| Compound | System | Method | Remark | Result |
|---|---|---|---|---|
| clean W(110) surface | reaction Mo(NtBu)2(NMe2)2 → Mo(NtBu)2(NMe2)* + NMe2* (Mo(NtBu)2(NMe2)2 = bis(tert-butylimido)bis(dimethylamido)molybdenum) at a full inhibitor layer of (dimethylamino)trimethylsilane (bound by SiMe3(NMe2) → SiC5H14N* + ½ H2; 2.0 per nm²), lateral cell area 1.48 nm², under 10 Pa of gas | transition-state theory on optB88-vdW//r2SCAN+rVV10 | not checked against measurements; a product has no bond to the surface, and might desorb; an unconfirmed saddle; its electronic state is in doubt; the inhibitors move aside, over an unknown barrier; with estimated vibrations | log10(net TOF / s⁻¹) at 150 °C, without competing reactions -25.4; log10(net TOF / s⁻¹) at 250 °C, without competing reactions -21.8; log10(net TOF / s⁻¹) at 350 °C, without competing reactions -19.5 |
| clean Ru(0001) surface | reaction AlH3(NMe3) → AlH2(NMe3)* + H* (AlH3(NMe3) = trihydrido(trimethylamine)aluminium) at a full inhibitor layer of aniline (bound by aniline → C6H6N* + ½ H2; 1.9 per nm²), lateral cell area 1.57 nm², under 10 Pa of gas | transition-state theory on optB88-vdW//r2SCAN+rVV10 | not checked against measurements; assumes that the H is carried off; no path to this product was searched; with estimated vibrations | log10(net TOF / s⁻¹) at 150 °C, without competing reactions 4.4; log10(net TOF / s⁻¹) at 250 °C, without competing reactions 4.4; log10(net TOF / s⁻¹) at 350 °C, without competing reactions 4.3 |
| clean Mo(110) surface | reaction MoCl5 → MoCl4* + Cl* at a full inhibitor layer of pyrrole (bound by pyrrole → C4H4N* + ½ H2; 4.6 per nm²), lateral cell area 1.54 nm², under 10 Pa of gas | transition-state theory on r2SCAN+rVV10 | not checked against measurements; each molecule is taken to wait as the bound ion; from a constrained structure, not a true saddle; the adsorbed precursor is ionized, so this holds only at about one per cell; the inhibitors move aside, over an unknown barrier; the product can fall back, so it assumes a further step that takes 1 s; the top may be a constrained point on the way into the layer; with estimated vibrations | log10(net TOF / s⁻¹) at 250 °C, without competing reactions -1.8; log10(net TOF / s⁻¹) at 400 °C, without competing reactions -0.3; log10(net TOF / s⁻¹) at 550 °C, without competing reactions -0.6 |
| amorphous SiO2 with 4.1 OH per nm² | reaction O-H* + Ru(cymene)(chd) → O-Ru(chd)(cymene·H)* (Ru(cymene)(chd) = (1,3-cyclohexadiene)(p-cymene)ruthenium) at a full inhibitor layer of bis(dimethylamino)dimethylsilane (bound by SiMe2(NMe2)2 + H* → SiC4H12N* + C2H7N; 2.1 per nm²), less one molecule per cell,, 1.45 nm² cell, gas at 10 Pa | transition-state theory on r2SCAN+rVV10 | not checked against measurements; one patch of a glass that a learned potential made; the product can fall back, so it assumes a further step that takes 1 s; the reference layer relaxed to a lower form; the slab has a lower form; with estimated vibrations | log10(net TOF / s⁻¹) at 150 °C, without competing reactions -20.6; log10(net TOF / s⁻¹) at 250 °C, without competing reactions -19.8; log10(net TOF / s⁻¹) at 350 °C, without competing reactions -19.2 |
| bare Cu(111) | reaction [CHO2]* + Hf(NMe2)4 → NMe2* + [CHO2]Hf(NMe2)3* (Hf(NMe2)4 = tetrakis(dimethylamido)hafnium) at a full inhibitor layer of HCOOH (bound by HCOOH → CHO2* + ½ H2; 6.7 per nm²), 1.48 nm² cell, gas at 10 Pa | transition-state theory on optB88-vdW//r2SCAN+rVV10 | not checked against measurements; a by-product's leaving isn't counted; from a constrained structure, not a true saddle; other bonds change too; the product can fall back, so it assumes a further step that takes 1 s; with estimated vibrations | log10(net TOF / s⁻¹) at 150 °C, without competing reactions -5.8; log10(net TOF / s⁻¹) at 250 °C, without competing reactions -5.7; log10(net TOF / s⁻¹) at 350 °C, without competing reactions -5.7 |
| amorphous HfO$_2$ with 6.7 OH/nm² | reaction O-H* + Hf(MeCp)2Me(OMe) → O-Hf(MeCp)2(OMe)* + CH4 (Hf(MeCp)2Me(OMe) = methoxo(methyl)bis(methylcyclopentadienyl)hafnium) at a full inhibitor layer of bis(dimethylamino)dimethylsilane (bound by SiMe2(NMe2)2 + H* → SiC4H12N* + C2H7N; 1.7 per nm²), less one molecule per cell,, lateral cell area 1.19 nm², under 10 Pa of gas | transition-state theory on ωB97M-V//r2SCAN+rVV10 | not checked against measurements; a spectator ligand has slipped on or left its metal; one patch of a glass that a learned potential made; with estimated vibrations | log10(net TOF / s⁻¹) at 150 °C, without competing reactions -11.7; log10(net TOF / s⁻¹) at 250 °C, without competing reactions -8.4; log10(net TOF / s⁻¹) at 350 °C, without competing reactions -7.8 |
| β-Si$_3$N$_4$(0001) with 6.0 OH/nm² and 6.0 NH/nm² | reaction O-[C3H9Si]* + MoCl5 → O-MoCl4* + [C3H9Si]Cl at a full inhibitor layer of (dimethylamino)trimethylsilane (bound by SiMe3(NMe2) + H* → SiC3H9* + C2H7N; 2.0 per nm²), lateral cell area 1.50 nm², under 10 Pa of gas | transition-state theory on r2SCAN+rVV10 | not checked against measurements; from a constrained structure, not a true saddle; the separated products may be too high; the slab has a lower form; with estimated vibrations | log10(net TOF / s⁻¹) at 250 °C, without competing reactions -17.3; log10(net TOF / s⁻¹) at 400 °C, without competing reactions -13.6; log10(net TOF / s⁻¹) at 550 °C, without competing reactions -11.2 |
| amorphous Al2O3 with 7.2 OH per nm² | reaction [C5H9O2]* + MoCl5 → Cl* + [C5H9O2]MoCl4 at a full inhibitor layer of pivalic acid (bound by tBuCOOH + OH* → C5H9O2* + H2O; 3.6 per nm²), less one molecule per cell,, 1.11 nm² cell, gas at 10 Pa | transition-state theory on HSE06-D3(BJ)//r2SCAN+rVV10 | not checked against measurements; from a constrained structure, not a true saddle; one patch of a glass that a learned potential made; the slab has a lower form; with estimated vibrations | log10(net TOF / s⁻¹) at 250 °C, without competing reactions -7.7; log10(net TOF / s⁻¹) at 400 °C, without competing reactions -6.5; log10(net TOF / s⁻¹) at 550 °C, without competing reactions -5.8 |
| pristine (100) surface of TiN | reaction EtSH → SH* + C2H5* (EtSH = ethanethiol), lateral cell area 1.16 nm², under 10 Pa of gas | transition-state theory on optB88-vdW//r2SCAN+rVV10 | r2SCAN+rVV10 missed its lab check on sticking probabilities; a lower path may exist; the product can fall back, so it assumes a further step that takes 1 s; with estimated vibrations | log10(net TOF / s⁻¹) at 150 °C, without competing reactions -0.6; log10(net TOF / s⁻¹) at 250 °C, without competing reactions -0.8; log10(net TOF / s⁻¹) at 350 °C, without competing reactions -2.6; log10(net TOF / s⁻¹) at 450 °C, without competing reactions -3.9 |